First-principles data

- amorphous SiO2 with 4.1 OH per nm², trimethylaluminium adsorbed, 1.45 nm² cell: ωB97M-V//r2SCAN+rVV10 (remark: not checked against measurements; one patch of a glass that a learned potential made; the slab has a lower form) molecular adsorption energy (negative if bound) -1.09 eV